Computed values

Crystal	Method	Maximum phonon frequency at Γ with the non-analytical term correction [cm^-1]
tetragonal erbium phosphate	r²SCAN, harmonic	1192